First-principles data

N at the Σ5 (001) twist boundary in face-centred cubic Ir, areal solute density 1/0.74 nm⁻² / GGA-PBEsol (remark: the same calculation in r2SCAN missed its lab check) / impurity segregation energy at the preferred site with respect to an interstitial position in bulk Ir (negative = exothermic) -0.99 eV